With r2SCAN+rVV10, we obtain for ZrSnS2Se2 (Pm) a volume per atom of 24.8 A^3/atom.